DFT results

GaAs (space group No. 216), shear plane (111), shear direction [11-2], constant isotropic confining pressure 4 GPa, all other stresses relaxed, stress and strain zeroed after pressurization / r²SCAN (remark: not checked against measurements) / ideal shear strength (first peak of the true stress) 5.92 GPa / engineering shear strain at the peak stress 31.5 %
AlN (space group No. 186), ordered substitutional alloy with C occupying 1/8 of the Al sites, WZ structure, P3m1 Al7CN8 cell, charge state q = 0, (10-10)[-12-10] shear loading, other σij = 0 / PBEsol (remark: not checked against measurements; earlier instabilities weren't tested) / ideal shear strength (first peak of the true stress) 16.2 GPa / engineering shear strain at the peak stress 19.8 % / change in the ideal shear strength from the pure host's -3.5 %
Ge (space group Fd-3m), in shear on (111) along [-1-12], other stresses relaxed / r²SCAN (remark: this method missed its lab check; in r2SCAN an instability sets in before the peak) / ideal shear strength (first peak of the true stress) 9.67 GPa / ratio of the ideal strength to the shear modulus 0.209